Q: What does r²SCAN give for titanium tantalum antimonide (TiTa2Sb) [No. 40]?
A: The heat of formation is -0.24 eV per atom.

Q: What does r²SCAN give for Co4Ni3 intermetallic [No. 176]?
A: The heat of formation is 0.01 eV per atom.

Q: What does r2SCAN+rVV10 give for C16H20N8O8Zn [No. 2]?
A: The heat of formation is -0.40 eV per atom.

Q: What does r²SCAN give for YSc2Rh intermetallic [No. 62]?
A: The heat of formation is -0.53 eV per atom.